Computed values

Within vdW-DF2, MoO2Cl2(ads) on TiN(111) with oxygen termination (1 ML, next nitrogen sites) and an H:O ratio of 1:3 in the terminating layer, H being bound to O (not dissociated, surface concentration 1.08E14 cm-2) (remark: not checked against measurements; an idealized termination) is found to have an electronic adsorption energy ΔE_ads, exothermic negative of -1.01 eV.

Within DD-r²SCAN, N on Al's site in wurtzite AlN [P63mc] (net spin 1 μB at charge -1 and 2 μB at charge -2) is found to have an E(-1/-2) - E_VBM of 3.62 eV and an E_CBM - E(-1/-2) of 3.03 eV.

Within HSE06 (relaxed in HSE06), interstitial H in amorphous In-Ga-Zn oxide (In:Ga:Zn = 2:1:1) (remark: a learned potential made the glass; not checked against measurements; leaves out levels buried in the valence band; some of its traps are shallow in r2SCAN, and may ionise in a larger cell) is found to have a standard deviation over sites of the filled Kohn-Sham defect level (charge -1, as a hydroxyl beside two trapped electrons) of 0.36 eV.

Within r²SCAN+rVV10, one V atom on free-standing pristine monolayer 1T-HfSe2 (at the transition state for passing through) is found to have an energy required to deform the sheet of 3.87 eV.

Interstitial F in wurtzite InN [P63mc] was studied in r²SCAN with HSE06 band edges (remark: a lower state may be missing; this method missed its lab check), where its q_max (stable charge states) equals 0.00 e and its lowest stable net charge equals -1 e.

(CH3)3CNH2/TaSi2(10-12) (Si-terminated) was studied in detailed balance with unit sticking on optB88-vdW//rev-vdW-DF2 (remark: the same calculation in rev-vdW-DF2 missed its lab check on binding energies), where its log10 of the rate constant for desorption in s⁻¹ at 200 °C equals 5.4, its log10 of the rate constant for desorption in s⁻¹ at 300 °C equals 7.4 and its log10 of the rate constant for desorption in s⁻¹ at 400 °C equals 8.8.

The reaction O-Hf(NEtMe)3* + O3 → O-Hf(NEtMe)2(NMeCHMe-OOOH)* (oxidant's insertion; following O-H* + Hf(NEtMe)4 → O-Hf(NEtMe)3* + HNEtMe; the grafted Hf is bonded to two O of the surface) on hydroxylated m-HfO2(-111) with 2.3 terminal and 2.3 bridging OH groups per nm² (A = 1.31 nm² per surface cell) was studied in rev-vdW-DF2//r²SCAN+rVV10 (remark: not checked against measurements), where its product energy referenced to the separated reactants equals -2.43 eV and its energy of reaction from isolated reactants to product, at the best site identified equals -2.71 eV.

Within DFT-LDA, lanthanum- and chlorine-doped TiO2 anatase (1 La in place of titanium and 1 Cl in place of oxygen in 8 formula units) (lowest-energy arrangement identified, unstressed, Cm, a ≤ b in the ideal anatase setting) (remark: not checked against measurements; the anatase cell is partly reconstructed; its symmetry isn't settled) is found to have an a of 3.720 Å, a length of lattice vector b of 4.092 Å, a unit cell parameter c of 9.883 Å, a volume per f.u. of 37.51 Å³ and a maximum deviation of the cell angles from 90° of 4.2 °.

Within r²SCAN+rVV10, w-GaN:Yb with Yb at 4.17% of cation sites (fully relaxed, single Ga46Yb2N48 SQS) is found to have an average Z*_Born(Ga) for directions perpendicular to c of 2.64 e, a Z*_33(Ga), mean, with axis 3 along c of 2.77 e, an average Z*_Born(Yb) for directions perpendicular to c of 2.91 e, a Z*_33(Yb), mean, with axis 3 along c of 3.20 e, an average Z*_Born(N) for directions perpendicular to c of -2.65 e and a Z*_33(N), mean, with axis 3 along c of -2.79 e.

An F atom (in BF2; bonded to B; one of 2 alike) of reacted BF3 (split into CH3BF2 (with CH3 from the slab, with no bond to the surface) and F (on Si)) on SiO2 (amorphous, Si-CH3 coverage 4.1 nm⁻²) (adsorbed at an areal density of 0.69/nm²) was studied in PBEsol ΔSCF on r²SCAN+rVV10 geometries (remark: not checked against measurements; one small patch, and a learned potential made the glass; other products may be lower), where its ΔE_B(F 1s) relative to B-bonded F in BF3 gas equals -2.97 eV.

Within hybrid DFT (HSE06), Sn replacing C in 4H-carborundum [#186] (4H, hex. C lattice site, uncharged) (remark: from a small supercell, whose images affect the defect strongly) is found to have an on-site force constant of Sn along the softest direction of 27.4 eV/Å², a Sn self-force constant in the principal direction of intermediate stiffness of 28.3 eV/Å² and a Sn self-force constant along the stiffest principal axis of 28.3 eV/Å².

Within r²SCAN+rVV10//rev-vdW-DF2, the HBr/TiSi2(021) adsorption system (C49 phase, Si outermost layer, axes ordered a < c < b) (remark: the same calculation in rev-vdW-DF2 missed its lab check; some starts fell apart, so it may be short-lived) is found to have an adsorbate binding energy (negative = attractive) of -0.27 eV.

Within r²SCAN+rVV10, h-BN-like Al0.83Sc0.17N with 4.17% Gd substitution on the cation sublattice, layers constrained to be planar (fully relaxed, single Al38Sc8Gd2N48 SQS) is found to have a V/N_cation of 21.32 Å³ and a c/a of 1.266.

Within scalar-relativistic r²SCAN, a single gas-phase pair of neutral Nb and Xe atoms (spin treatment: unrestricted, state: lowest found) is found to have a net number of unpaired electrons at 0.35 Å of 1, a net number of unpaired electrons at 0.4 Å of 1, a net number of unpaired electrons at 0.45 Å of 3, a net number of unpaired electrons at 0.5 Å of 5, a net number of unpaired electrons at 0.6 Å of 3 and a net number of unpaired electrons at 0.7 Å of 1.

the vapor-phase oxidative insertion of the acetylacetonate complex Ir(acac) into CH3CH2I yielding Ir(C2H5)(acac)I (acac: acetylacetonate) was studied in ωB97M-V//ωB97X-D3(BJ) (remark: this method missed its lab check on transition metals' reaction enthalpies), where its ΔH_r(T = 298 K) equals -348.5 kJ mol⁻¹, its reaction Gibbs energy Δ_rG at 100 °C and 1 bar equals -279.4 kJ mol⁻¹, its reaction Gibbs energy Δ_rG at 200 °C and 1 bar equals -260.2 kJ mol⁻¹, its reaction Gibbs energy Δ_rG at 300 °C and 1 bar equals -241.1 kJ mol⁻¹ and its reaction Gibbs energy Δ_rG at 400 °C and 1 bar equals -222.1 kJ mol⁻¹.

Within optB88-vdW//r²SCAN+rVV10, MoCl5 adsorbed on a full inhibitor layer of aniline (bound by aniline + OH* → C6H6N* + H2O; 2.3 per nm²), less one molecule per cell, on hydroxylated monoclinic ZrO2(-111), with 4.5 bridging OH per nm² (1.33 nm² cell) (remark: not checked against measurements; includes a rearrangement of the surface) is found to have a molecular adsorption energy (negative if bound) of -2.39 eV.

Within DFT (r2SCAN), Si3Ge (P-4m2) containing 1.5×10²¹ In atoms/cm³ in place of 4.17% of the Si atoms (ordered alloy, periodic array of neutral dopants, site beside 2 Si and 2 Ge, at the undoped r2SCAN lattice, site symmetry mm2, no spin-orbit coupling) (remark: the same calculation in HSE06 missed its lab check; another form is close in energy, and other methods may prefer it; the mass is rough, as the band is strongly mixed) is found to have an optical effective mass of the valence-band holes of 0.379 m₀ and a bare plasma energy of 2.34 eV.

Within rev-vdW-DF2//r²SCAN+rVV10, the reaction Mo(CO)6 → Mo(CO)5* + CO* at a full inhibitor layer of methanethiol (bound by MeSH → CH3S* + ½ H2; 7.8 per nm²) on bare Mo(110) slab (A = 1.54 nm² per cell) (remark: not checked against measurements; from a constrained structure, not a true saddle) is found to have a ΔE_TS (vs. separated reactants) of 0.84 eV, a transition-state energy relative to the adsorbed state of 1.22 eV and a ΔE_TS = E_TS(with inhibitor) − E_TS(without inhibitor), best site on each surface of 5.47 eV.

splitting of CHNH* into CH* and NH* on Al-terminated γ-TiAl(110) was studied in rev-vdW-DF2, where its C–N distance in the transition state, breaking bond equals 1.82 Å, its modulus of the imaginary harmonic frequency of the transition structure on a rigid slab equals 532 cm-1, its q_Bader(ads) at the TS equals -2.41 e and its ZPE(TS) − ZPE(reactant state) equals -0.06 eV.

The reaction [C2H3O2]* + Mo(C6H6)2 → [C2H3O2]Mo(C6H6)* + C6H6 at a full inhibitor layer of acetic acid (bound by AcOH → C2H3O2* + ½ H2; 7.4 per nm²) on bare W(110) slab (at a gas pressure of 10 Pa, in a 1.48 nm² simulation cell) was studied in transition-state theory on r²SCAN+rVV10 (remark: not checked against measurements; a lower path may exist; from a constrained structure, not a true saddle; with estimated vibrations), where its Arrhenius activation energy E_a with the adsorbed state as initial state, T = 250 °C equals 2.29 eV, its log10 of the pre-exponential factor for the reaction from the adsorbed state in s⁻¹ at 250 °C equals 11.9, its log10 of the forward rate constant from the adsorbed state (s⁻¹) at 250 °C equals -10.1 and its log10 of the reverse rate constant in s⁻¹ at 250 °C equals 0.6.

Within DD-RSH-CAM, the Ti interstitial in B-diniobium pentoxide (remark: a lower state may be missing; less sure for a partly filled d or f shell; this method missed its lab check) is found to have an E(+4/+3) - E_VBM of 3.79 eV, an E_CBM - E(+4/+3) of 1.18 eV, an E(+3/+2) - E_VBM of 4.31 eV and an E_CBM - E(+3/+2) of 0.66 eV.

Within HSE06 on r²SCAN geometries, an O atom (bonded to 3 In and 1 Zn; 2.80 Å from the defect) at an O vacancy (charge +2; the missing O was bonded to 2 In and 1 Zn; nearest metals In at 2.0 Å, In at 2.1 Å, Zn at 2.8 Å, Zn at 3.3 Å and Zn at 3.5 Å) in amorphous indium-zinc oxide (1:1 In:Zn) (remark: such values missed their lab check; a learned potential made the glass) is found to have a C_Q(¹⁷O) of 4.21 MHz.

Within r²SCAN on r²SCAN+rVV10 geometries, an O atom (in MoO2; bonded to Mo, and to Ti of the surface) of the adsorbed product of the step MoO2Cl* → MoO2* + Cl* (earlier: MoO2Cl2 dissociates at its bond to Cl) on bare anatase TiO2(101) (coverage 0.86 per nm²) (remark: the product may have lower forms) is found to have a ground-state Bader charge of O of -1.01 e, a net Bader charge of the core-ionized oxygen atom, core-hole charge included of -0.66 e and a number of electrons gained by the adsorbate on core-hole formation from Bader analysis, which overestimates the charge transfer of 0.46.

Within DFT (r2SCAN), antipolar orthorhombic (Pbca) ZrO2 with Ge on 12.5% of the cation sites, with the dopants filling adjacent cation planes in turn, normal to the polar phase's a axis (stress-free, Zr28Ge4O64 cell) (remark: not checked against measurements) is found to have a short lattice constant of the pseudocubic cell of 5.053 Å, a pseudocubic lattice parameter b_pc, with a_pc ≤ b_pc ≤ c_pc of 5.092 Å and a longest pseudocubic lattice constant of 5.209 Å.